[r2SCAN+rVV10] SnKCsF₄ (I4mm, no. 107), 119Sn Mössbauer spectroscopy: Sn IS vs. CaSnO₃ or SnO₂ = 3.13 mm/s, quadrupolar splitting for Sn = 1.93 mm/s, electric field gradient Vzz at Sn = -23.2 ×10²¹ V/m², electric field gradient asymmetry η at the tin nucleus = 0.00
[DFT-r2SCAN] PaIrSn (F-43m), 119Sn Mössbauer spectrum: Sn IS vs. CaSnO₃ or SnO₂ = 1.76 mm/s, quadrupolar splitting for Sn = 0.00 mm/s
[DFT-r2SCAN] Ni7Sn2SiP2 (I4/mmm), 119Sn Mössbauer spectrum: Sn IS vs. CaSnO₃ or SnO₂ = 2.11 mm/s, quadrupolar splitting for Sn = -0.64 mm/s, electric field gradient Vzz at Sn = 7.72 ×10²¹ V/m², electric field gradient asymmetry η at the tin nucleus = 0.00
[DFT-r2SCAN] Fe3Sn2Ge (P6/mmm), 119Sn Mössbauer spectrum: Sn IS vs. CaSnO₃ or SnO₂ = 1.79 mm/s, quadrupolar splitting for Sn = 1.62 mm/s, electric field gradient Vzz at Sn = -19.5 ×10²¹ V/m², electric field gradient asymmetry η at the tin nucleus = 0.00
[r2SCAN+rVV10] SnCl₄·3H₂O (P2₁/c, no. 14), 119Sn Mössbauer spectroscopy: Sn IS vs. CaSnO₃ or SnO₂ = 0.49 mm/s, quadrupolar splitting for Sn = 0.72 mm/s, electric field gradient Vzz at Sn = -8.64 ×10²¹ V/m², electric field gradient asymmetry η at the tin nucleus = 0.26
[DFT-r2SCAN] SnPtP (P2₁/c, no. 14), 119Sn Mössbauer spectroscopy: Sn IS vs. CaSnO₃ or SnO₂ = 1.98 mm/s, quadrupolar splitting for Sn = 0.68 mm/s, electric field gradient Vzz at Sn = -7.97 ×10²¹ V/m², electric field gradient asymmetry η at the tin nucleus = 0.39
[DFT-r2SCAN] ordered SrSn₀.₅Ge₀.₅ (P2₁/m, no. 11), 119Sn Mössbauer spectroscopy: Sn IS vs. CaSnO₃ or SnO₂ = 1.96 mm/s, quadrupolar splitting for Sn = 1.88 mm/s, electric field gradient Vzz at Sn = -21.2 ×10²¹ V/m², electric field gradient asymmetry η at the tin nucleus = 0.66
[DFT-r2SCAN] SnAl₂Na₂S₆ (C2/m, no. 12), 119Sn Mössbauer spectroscopy: Sn IS vs. CaSnO₃ or SnO₂ = 1.03 mm/s, quadrupolar splitting for Sn = 0.34 mm/s, electric field gradient Vzz at Sn = -4.03 ×10²¹ V/m², electric field gradient asymmetry η at the tin nucleus = 0.18
[DFT-r2SCAN] SnMg₄ (Imma, no. 74), 119Sn Mössbauer spectroscopy: Sn IS vs. CaSnO₃ or SnO₂ = 2.13 mm/s, quadrupolar splitting for Sn = 0.09 mm/s, electric field gradient Vzz at Sn = 0.90 ×10²¹ V/m², electric field gradient asymmetry η at the tin nucleus = 0.98
[DFT-r2SCAN] SnAg₇Se₆ (R3, no. 146), 119Sn Mössbauer spectroscopy: Sn IS vs. CaSnO₃ or SnO₂ = 1.84 mm/s, quadrupolar splitting for Sn = 0.06 mm/s, electric field gradient Vzz at Sn = -0.66 ×10²¹ V/m², electric field gradient asymmetry η at the tin nucleus = 0.00
[DFT-r2SCAN] SnNb₂Ta (P4₂/mmc, no. 131), 119Sn Mössbauer spectroscopy: Sn IS vs. CaSnO₃ or SnO₂ = 1.34 mm/s, quadrupolar splitting for Sn = -0.19 mm/s, electric field gradient Vzz at Sn = 2.31 ×10²¹ V/m², electric field gradient asymmetry η at the tin nucleus = 0.10
[DFT-r2SCAN] SnRh₄HfMg₂ (P4/mmm, no. 123), 119Sn Mössbauer spectroscopy: Sn IS vs. CaSnO₃ or SnO₂ = 1.23 mm/s, quadrupolar splitting for Sn = 0.01 mm/s, electric field gradient Vzz at Sn = -0.137 ×10²¹ V/m², electric field gradient asymmetry η at the tin nucleus = 0.00
[r2SCAN+rVV10] Y5Sn2Sb2 (Cmce), 119Sn Mössbauer spectrum: Sn IS vs. CaSnO₃ or SnO₂ = 1.78 mm/s, quadrupolar splitting for Sn = -0.88 mm/s, electric field gradient Vzz at Sn = 10.6 ×10²¹ V/m², electric field gradient asymmetry η at the tin nucleus = 0.14
[r2SCAN+rVV10] Sn₂YCsCl₈ (P1̄, no. 2), 119Sn Mössbauer spectroscopy: Sn IS vs. CaSnO₃ or SnO₂ = 3.78 mm/s, quadrupolar splitting for Sn = 1.42 mm/s, electric field gradient Vzz at Sn = -16.9 ×10²¹ V/m², electric field gradient asymmetry η at the tin nucleus = 0.30
[DFT-r2SCAN] SnPtBa₂O₆ (R3̄m, no. 166), 119Sn Mössbauer spectroscopy: Sn IS vs. CaSnO₃ or SnO₂ = 0.21 mm/s, quadrupolar splitting for Sn = 0.02 mm/s, electric field gradient Vzz at Sn = -0.24 ×10²¹ V/m², electric field gradient asymmetry η at the tin nucleus = 0.00
[DFT-r2SCAN] MgSnVF6 (P-31c), 119Sn Mössbauer spectrum: Sn IS vs. CaSnO₃ or SnO₂ = 4.63 mm/s, quadrupolar splitting for Sn = 0.14 mm/s, electric field gradient Vzz at Sn = -1.72 ×10²¹ V/m², electric field gradient asymmetry η at the tin nucleus = 0.00
[DFT-r2SCAN] Sn₂Sc₅Si₂ (Cmce, no. 64), 119Sn Mössbauer spectroscopy: Sn IS vs. CaSnO₃ or SnO₂ = 1.96 mm/s, quadrupolar splitting for Sn = -1.30 mm/s, electric field gradient Vzz at Sn = 15.4 ×10²¹ V/m², electric field gradient asymmetry η at the tin nucleus = 0.38
[r2SCAN+rVV10] C₂H₄O₆P₂Sn₂ (P2₁/c, no. 14), 119Sn Mössbauer spectroscopy: Sn IS vs. CaSnO₃ or SnO₂ = 3.28 mm/s, quadrupolar splitting for Sn = 2.07 mm/s, electric field gradient Vzz at Sn = -24.9 ×10²¹ V/m², electric field gradient asymmetry η at the tin nucleus = 0.20
[DFT-r2SCAN] Mg8Sn3Ge (Pm-3m), 119Sn Mössbauer spectrum: Sn IS vs. CaSnO₃ or SnO₂ = 1.70 mm/s, quadrupolar splitting for Sn = 0.23 mm/s, electric field gradient Vzz at Sn = -2.81 ×10²¹ V/m², electric field gradient asymmetry η at the tin nucleus = 0.00
[DFT-r2SCAN] MgSnS₃O₁₂ (R3c, no. 161), 119Sn Mössbauer spectroscopy: Sn IS vs. CaSnO₃ or SnO₂ = -0.32 mm/s, quadrupolar splitting for Sn = -0.08 mm/s, electric field gradient Vzz at Sn = 0.93 ×10²¹ V/m², electric field gradient asymmetry η at the tin nucleus = 0.00
[DFT-r2SCAN] SnPtTm (P6̄2m, no. 189), 119Sn Mössbauer spectroscopy: Sn IS vs. CaSnO₃ or SnO₂ = 1.59 mm/s, quadrupolar splitting for Sn = -0.64 mm/s, electric field gradient Vzz at Sn = 7.24 ×10²¹ V/m², electric field gradient asymmetry η at the tin nucleus = 0.68
[DFT-r2SCAN] SnInIr₂Mg₄ (P6̄m2, no. 187), 119Sn Mössbauer spectroscopy: Sn IS vs. CaSnO₃ or SnO₂ = 1.66 mm/s, quadrupolar splitting for Sn = -2.60 mm/s, electric field gradient Vzz at Sn = 31.4 ×10²¹ V/m², electric field gradient asymmetry η at the tin nucleus = 0.00
[DFT-r2SCAN] Sn₂V₄Nb₃ (P3̄m1, no. 164), 119Sn Mössbauer spectroscopy: Sn IS vs. CaSnO₃ or SnO₂ = 1.34 mm/s, quadrupolar splitting for Sn = 0.05 mm/s, electric field gradient Vzz at Sn = -0.61 ×10²¹ V/m², electric field gradient asymmetry η at the tin nucleus = 0.00
[DFT-r2SCAN] SnAg₆ (R3̄m, no. 166), 119Sn Mössbauer spectroscopy: Sn IS vs. CaSnO₃ or SnO₂ = 2.06 mm/s